First-principles data

formula; case; functional; remark; result
gaseous AlF2I; name: difluoroiodoaluminium; binary-encounter-Bethe (BEB) theory on G0W0 levels//ωB97X-D3(BJ); not checked against measurements; "total electron impact ionisation cross-section at 12 eV 0.370 Å²; total electron impact ionisation cross-section at 15 eV 1.51 Å²; total electron impact ionisation cross-section at 20 eV 3.62 Å²; total electron impact ionisation cross-section at 30 eV 6.60 Å²; total electron impact ionisation cross-section at 50 eV 8.88 Å²; total electron impact ionisation cross-section at 70 eV 9.35 Å²"
gaseous CrOBr2; name: dibromooxochromium; binary-encounter-Bethe (BEB) theory on G0W0 levels//ωB97X-D3(BJ); not checked against measurements; "total electron impact ionisation cross-section at 12 eV 0.384 Å²; total electron impact ionisation cross-section at 15 eV 2.27 Å²; total electron impact ionisation cross-section at 20 eV 5.36 Å²; total electron impact ionisation cross-section at 30 eV 9.22 Å²; total electron impact ionisation cross-section at 50 eV 12.2 Å²; total electron impact ionisation cross-section at 70 eV 12.8 Å²"
gaseous CoCl2; name: cobalt dichloride; binary-encounter-Bethe (BEB) theory on G0W0 levels//ωB97X-D3(BJ); not checked against measurements; "total electron impact ionisation cross-section at 12 eV 0.0323 Å²; total electron impact ionisation cross-section at 15 eV 1.29 Å²; total electron impact ionisation cross-section at 20 eV 3.58 Å²; total electron impact ionisation cross-section at 30 eV 6.60 Å²; total electron impact ionisation cross-section at 50 eV 9.11 Å²; total electron impact ionisation cross-section at 70 eV 9.69 Å²"
gaseous HfCl3(OH); name: trichloro(hydroxo)hafnium; binary-encounter-Bethe (BEB) theory on G0W0 levels//ωB97X-D3(BJ); not checked against measurements; "total electron impact ionisation cross-section at 12 eV 0.0169 Å²; total electron impact ionisation cross-section at 15 eV 2.02 Å²; total electron impact ionisation cross-section at 20 eV 5.96 Å²; total electron impact ionisation cross-section at 30 eV 11.1 Å²; total electron impact ionisation cross-section at 50 eV 15.1 Å²; total electron impact ionisation cross-section at 70 eV 15.9 Å²"
gaseous PClBr2; name: dibromochlorophosphine; binary-encounter-Bethe (BEB) theory on G0W0 levels//ωB97X-D3(BJ); not checked against measurements; "total electron impact ionisation cross-section at 12 eV 0.677 Å²; total electron impact ionisation cross-section at 15 eV 2.98 Å²; total electron impact ionisation cross-section at 20 eV 6.91 Å²; total electron impact ionisation cross-section at 30 eV 11.7 Å²; total electron impact ionisation cross-section at 50 eV 15.0 Å²; total electron impact ionisation cross-section at 70 eV 15.3 Å²"
gaseous ZnCl2(NMe3); name: dichloro(trimethylamine)zinc; binary-encounter-Bethe (BEB) theory on G0W0 levels//ωB97X-D3(BJ); not checked against measurements; "total electron impact ionisation cross-section at 12 eV 0.623 Å²; total electron impact ionisation cross-section at 15 eV 2.73 Å²; total electron impact ionisation cross-section at 20 eV 6.96 Å²; total electron impact ionisation cross-section at 30 eV 13.2 Å²; total electron impact ionisation cross-section at 50 eV 18.6 Å²; total electron impact ionisation cross-section at 70 eV 19.9 Å²"
gaseous WCl5(OH); name: pentachloro(hydroxo)tungsten; binary-encounter-Bethe (BEB) theory on Hartree-Fock orbitals with an ωB97M-V threshold; not checked against measurements; "total electron impact ionisation cross-section at 12 eV 0.221 Å²; total electron impact ionisation cross-section at 15 eV 2.00 Å²"
gaseous borazine; -; binary-encounter-Bethe (BEB) theory on G0W0 levels//ωB97X-D3(BJ); not checked against measurements; "total electron impact ionisation cross-section at 12 eV 0.315 Å²; total electron impact ionisation cross-section at 15 eV 1.61 Å²; total electron impact ionisation cross-section at 20 eV 4.51 Å²; total electron impact ionisation cross-section at 30 eV 8.81 Å²; total electron impact ionisation cross-section at 50 eV 12.4 Å²; total electron impact ionisation cross-section at 70 eV 13.2 Å²"
gaseous ZrCl4(CO); name: carbonyltetrachlorozirconium; binary-encounter-Bethe (BEB) theory on G0W0 levels//ωB97X-D3(BJ); not checked against measurements; "total electron impact ionisation cross-section at 12 eV 0.0553 Å²; total electron impact ionisation cross-section at 15 eV 2.55 Å²; total electron impact ionisation cross-section at 20 eV 7.40 Å²; total electron impact ionisation cross-section at 30 eV 14.0 Å²; total electron impact ionisation cross-section at 50 eV 19.2 Å²; total electron impact ionisation cross-section at 70 eV 20.2 Å²"
gaseous GeCl2(NH2)2; name: diaminodichlorogermane; binary-encounter-Bethe (BEB) theory on G0W0 levels//ωB97X-D3(BJ); not checked against measurements; "total electron impact ionisation cross-section at 12 eV 0.283 Å²; total electron impact ionisation cross-section at 15 eV 2.15 Å²; total electron impact ionisation cross-section at 20 eV 5.67 Å²; total electron impact ionisation cross-section at 30 eV 10.6 Å²; total electron impact ionisation cross-section at 50 eV 14.6 Å²; total electron impact ionisation cross-section at 70 eV 15.3 Å²"
gaseous CoHF; name: fluorohydridocobalt; binary-encounter-Bethe (BEB) theory on G0W0 levels//ωB97X-D3(BJ); not checked against measurements; "total electron impact ionisation cross-section at 12 eV 0.0418 Å²; total electron impact ionisation cross-section at 15 eV 0.515 Å²; total electron impact ionisation cross-section at 20 eV 1.59 Å²; total electron impact ionisation cross-section at 30 eV 3.08 Å²; total electron impact ionisation cross-section at 50 eV 4.48 Å²; total electron impact ionisation cross-section at 70 eV 4.99 Å²"
gaseous GeF(NH2)3; name: triaminofluorogermane; binary-encounter-Bethe (BEB) theory on G0W0 levels//ωB97X-D3(BJ); not checked against measurements; "total electron impact ionisation cross-section at 12 eV 0.424 Å²; total electron impact ionisation cross-section at 15 eV 1.41 Å²; total electron impact ionisation cross-section at 20 eV 3.82 Å²; total electron impact ionisation cross-section at 30 eV 7.64 Å²; total electron impact ionisation cross-section at 50 eV 11.2 Å²; total electron impact ionisation cross-section at 70 eV 12.1 Å²"
gaseous LaCl2Br; name: bromodichlorolanthanum; binary-encounter-Bethe (BEB) theory on G0W0 levels//ωB97X-D3(BJ); not checked against measurements; "total electron impact ionisation cross-section at 12 eV 0.620 Å²; total electron impact ionisation cross-section at 15 eV 3.75 Å²; total electron impact ionisation cross-section at 20 eV 7.95 Å²; total electron impact ionisation cross-section at 30 eV 12.9 Å²; total electron impact ionisation cross-section at 50 eV 16.4 Å²; total electron impact ionisation cross-section at 70 eV 16.8 Å²"
gaseous YBr2(NH2); name: amidodibromoyttrium; binary-encounter-Bethe (BEB) theory on G0W0 levels//ωB97X-D3(BJ); not checked against measurements; "total electron impact ionisation cross-section at 12 eV 1.22 Å²; total electron impact ionisation cross-section at 15 eV 4.21 Å²; total electron impact ionisation cross-section at 20 eV 8.21 Å²; total electron impact ionisation cross-section at 30 eV 12.8 Å²; total electron impact ionisation cross-section at 50 eV 15.9 Å²; total electron impact ionisation cross-section at 70 eV 16.2 Å²"
gaseous GaCl2(NSi2H6); name: dichloro(disilylamido)gallium; binary-encounter-Bethe (BEB) theory on G0W0 levels//ωB97X-D3(BJ); not checked against measurements; "total electron impact ionisation cross-section at 12 eV 0.193 Å²; total electron impact ionisation cross-section at 15 eV 2.61 Å²; total electron impact ionisation cross-section at 20 eV 7.54 Å²; total electron impact ionisation cross-section at 30 eV 14.0 Å²; total electron impact ionisation cross-section at 50 eV 18.7 Å²; total electron impact ionisation cross-section at 70 eV 19.4 Å²"
gaseous TiBr4; name: titanium tetrabromide; binary-encounter-Bethe (BEB) theory on G0W0 levels//ωB97X-D3(BJ); not checked against measurements; "total electron impact ionisation cross-section at 12 eV 0.583 Å²; total electron impact ionisation cross-section at 15 eV 4.23 Å²; total electron impact ionisation cross-section at 20 eV 9.49 Å²; total electron impact ionisation cross-section at 30 eV 15.6 Å²; total electron impact ionisation cross-section at 50 eV 19.7 Å²; total electron impact ionisation cross-section at 70 eV 20.0 Å²"
gaseous Y(OH)3; name: trihydroxoyttrium; binary-encounter-Bethe (BEB) theory on G0W0 levels//ωB97X-D3(BJ); not checked against measurements; "total electron impact ionisation cross-section at 12 eV 0.448 Å²; total electron impact ionisation cross-section at 15 eV 1.80 Å²; total electron impact ionisation cross-section at 20 eV 4.11 Å²; total electron impact ionisation cross-section at 30 eV 7.12 Å²; total electron impact ionisation cross-section at 50 eV 10.1 Å²; total electron impact ionisation cross-section at 70 eV 11.0 Å²"
gaseous CF3CO; name: trifluoroacetyl radical; binary-encounter-Bethe (BEB) theory on G0W0 levels//ωB97X-D3(BJ); not checked against measurements; "total electron impact ionisation cross-section at 12 eV 0.0771 Å²; total electron impact ionisation cross-section at 15 eV 0.206 Å²; total electron impact ionisation cross-section at 20 eV 1.02 Å²; total electron impact ionisation cross-section at 30 eV 3.31 Å²; total electron impact ionisation cross-section at 50 eV 6.00 Å²; total electron impact ionisation cross-section at 70 eV 7.16 Å²"
gaseous AlO2; name: aluminium dioxide; binary-encounter-Bethe (BEB) theory on Hartree-Fock orbitals with an ωB97M-V threshold; not checked against measurements; "total electron impact ionisation cross-section at 12 eV 0.260 Å²; total electron impact ionisation cross-section at 15 eV 0.908 Å²; total electron impact ionisation cross-section at 20 eV 2.07 Å²"
gaseous FeOBr; name: bromooxoiron; binary-encounter-Bethe (BEB) theory on Hartree-Fock orbitals with an ωB97M-V threshold; "not checked against measurements; its ionization threshold is unsure"; total electron impact ionisation cross-section at 12 eV 0.302 Å²
gaseous PbCl3; name: lead trichloride; binary-encounter-Bethe (BEB) theory on G0W0 levels//ωB97X-D3(BJ); "not checked against measurements; too low, as an outer core shell is left out"; "total electron impact ionisation cross-section at 12 eV 0.181 Å²; total electron impact ionisation cross-section at 15 eV 2.46 Å²; total electron impact ionisation cross-section at 20 eV 6.18 Å²; total electron impact ionisation cross-section at 30 eV 10.8 Å²; total electron impact ionisation cross-section at 50 eV 14.1 Å²; total electron impact ionisation cross-section at 70 eV 14.4 Å²"
gaseous ZnCl(OSiH3); name: chloro(siloxo)zinc; binary-encounter-Bethe (BEB) theory on G0W0 levels//ωB97X-D3(BJ); not checked against measurements; "total electron impact ionisation cross-section at 12 eV 0.102 Å²; total electron impact ionisation cross-section at 15 eV 1.41 Å²; total electron impact ionisation cross-section at 20 eV 3.96 Å²; total electron impact ionisation cross-section at 30 eV 7.57 Å²; total electron impact ionisation cross-section at 50 eV 10.6 Å²; total electron impact ionisation cross-section at 70 eV 11.4 Å²"
gaseous MoCl5(OH); name: pentachloro(hydroxo)molybdenum; binary-encounter-Bethe (BEB) theory on Hartree-Fock orbitals with an ωB97M-V threshold; not checked against measurements; "total electron impact ionisation cross-section at 12 eV 0.282 Å²; total electron impact ionisation cross-section at 15 eV 2.11 Å²"
gaseous Ge(O)H2; name: dihydridooxogermanium; binary-encounter-Bethe (BEB) theory on G0W0 levels//ωB97X-D3(BJ); not checked against measurements; "total electron impact ionisation cross-section at 12 eV 0.220 Å²; total electron impact ionisation cross-section at 15 eV 0.959 Å²; total electron impact ionisation cross-section at 20 eV 2.33 Å²; total electron impact ionisation cross-section at 30 eV 4.24 Å²; total electron impact ionisation cross-section at 50 eV 5.73 Å²; total electron impact ionisation cross-section at 70 eV 6.02 Å²"